Simulation summary

single-silanol-terminated (101) surface of α-cristobalite SiO₂ with a hydroxyl density of 4.9 nm⁻², etch step (*O)3Si(CH3) + HCl(g) → (*O)3SiCl + CH4(g) (HCl replacing CH3), 1.63 nm² cell
functional: transition-state theory on rev-vdW-DF2//r²SCAN+rVV10
remark: r2SCAN+rVV10 missed its lab check on barriers
log10 of the reaction rate per free site in s⁻¹ from the gas phase at 1 Torr and 25 °C: -24.9
log10 of the reaction rate per free site in s⁻¹ from the gas phase at 1 Torr and 250 °C: -13.0
log10 of the reaction rate per free site in s⁻¹ from the gas phase at 1 Torr and 600 °C: -6.6
log10 k (k in s⁻¹, reaction from the adsorbed state, 25 °C): -20.6
log10 k (k in s⁻¹, reaction from the adsorbed state, 250 °C): -6.4
log10 k (k in s⁻¹, reaction from the adsorbed state, 600 °C): 1.2

Si(100)-(2×1), with one OH and one H on each dimer, and every OH on the same side of the row, reaction O-H* + SiCl4 → O-SiCl3* + HCl (first ligand exchange), 1.18 nm² cell
functional: transition-state theory on HSE06-D3(BJ)//r²SCAN+rVV10 with a ωB97M-V cluster correction
remark: r2SCAN+rVV10 missed its lab check on barriers
log10 of the reaction rate per free site (s⁻¹) from the gas phase at 1 Torr and 100 °C: -2.1
log10 of the reaction rate per free site (s⁻¹) from the gas phase at 1 Torr and 200 °C: -1.6
log10 of the reaction rate per free site (s⁻¹) from the gas phase at 1 Torr and 300 °C: -1.2
log10 of the reaction rate per free site (s⁻¹) from the gas phase at 1 Torr and 400 °C: -0.9
base-10 logarithm of the forward reaction rate constant (s⁻¹) from the adsorbed complex at 100 °C: 4.1
base-10 logarithm of the forward reaction rate constant (s⁻¹) from the adsorbed complex at 200 °C: 5.7

otherwise H-covered Si(001) with a (2×1) reconstruction, reaction SnH4(g) → SnH3* + H* (dissociative adsorption) at the two atoms of one dimer (bare Ge and bare Ge), 2.36 nm² cell
functional: transition-state theory on ωB97M-V//r²SCAN+rVV10
remark: r2SCAN+rVV10 missed its lab check on barriers
log10 of the reaction rate per free site in s⁻¹ from the gas at 1 Torr and 400 °C: 4.2
log10 of the reaction rate per free site in s⁻¹ from the gas at 1 Torr and 600 °C: 3.8
log10 of the reaction rate per free site in s⁻¹ from the gas at 1 Torr and 800 °C: 3.7
log10 of the reaction rate per free site in s⁻¹ from the gas at 1 Torr and 1000 °C: 3.6
log10 of the surface reaction rate constant in s⁻¹, starting from the adsorbed state, at 400 °C: 10.6
log10 of the surface reaction rate constant in s⁻¹, starting from the adsorbed state, at 600 °C: 10.9

Cl-covered Ge(111), reaction SiH4(g) + Cl* → SiH3* + HCl(g) (exchange with a surface group; the two bonds swap partners) at a surface Ge atom, 1.25 nm² cell
functional: transition-state theory on HSE06-D3(BJ)//r²SCAN+rVV10 with a ωB97M-V cluster correction
remark: not checked against measurements
log10 of the reaction rate per free site in s⁻¹ from the gas at 1 Torr and 300 °C: -19.3
log10 of the reaction rate per free site in s⁻¹ from the gas at 1 Torr and 400 °C: -16.0
log10 of the reaction rate per free site in s⁻¹ from the gas at 1 Torr and 500 °C: -13.6